Simulation summary

clean CoSi2(111) with the surface stacking sequence Si/Co/Si, Cl atom (bonded to W; Cl-W 2.30 Å) of intact adsorbed WCl5, coverage 0.91 per nm² by r2SCAN+rVV10 (remark: may be in another magnetic state; at best metastable, as a reacted form is lower) => height z (z = 0 at the top heavy atom of the adsorbate-free surface) 2.4 Å
hydroxylated h-La2O3(0001) with 10.0 OH nm⁻², N atom (in C6H18N3Ta; bonded to 2 C and Ta; N-C 1.44 to 1.45 Å, N-Ta 2.04 Å) of the adsorbed product of the step O-H* + O-Ta(NMe2)4* → (O)2Ta(NMe2)3* + HNMe2 (earlier: Ta(NMe2)5 binds at O-H and loses NMe2 as HNMe2), coverage 0.83 per nm² by r2SCAN+rVV10 (remark: one of several forms of this termination; the surface is metastable, as it has a lower form; the product may have lower forms) => height z (z = 0 at the top heavy atom of the adsorbate-free surface) 2.2 Å
Si0.5Ge0.5(100)(2×1) surface with one chlorine atom bonded to each end of every dimer, Cl atom (bonded to Si of the surface; Cl-surface Si 2.11 Å) of reacted Cl2 (split into 2 × Cl (on Si)), coverage 0.82 per nm² by r2SCAN+rVV10 (remark: one random arrangement of the alloy; other products may be lower) => height z (z = 0 at the top heavy atom of the adsorbate-free surface) -2.1 Å